Simulation summary

Crystal	Symmetry	System	Method	E(ε) − E(0) [meV/atom]	Axial stress under uniaxial loading (tensile positive) [GPa]
Mo2W2Se7S	No. 8	-1.5% uniaxial strain along [001]	rVV10	2.460	-2.522